Calculated properties

At the r2SCAN+rVV10 shifted to the HSE06 gap level, Rb2GdErS4 (#164) shows an ordinary refractive index at 589 nm of 2.30 and a c-axis refractive index at 589 nm of 2.19.

At the r2SCAN shifted to the HSE06 gap level, KCuF4 (P21/c) shows a refractive index at 589 nm normal to the bc plane of 1.67, a c-axis refractive index at 589 nm of 1.88 and a refractive index along the b axis at 589 nm of 1.99.

At the r2SCAN+U shifted to the HSE06 gap level, BaV3O8 (P-1) shows an index of refraction at 589 nm for light polarized almost perpendicular to the ac-plane of 2.18, a principal index of refraction at λ = 589 nm with vibration direction 44° from c of 2.20 and a 589 nm refractive index along an indicatrix axis inclined at 26° to a of 2.30.

According to r2SCAN+rVV10 shifted to the HSE06 gap, KBa2LaS4 (#10) has a principal index of refraction at λ = 589 nm with vibration direction 42° from c of 2.24, a refractive index along the b axis at 589 nm of 2.27 and a 589 nm refractive index along an indicatrix axis inclined at 23° to a of 2.35.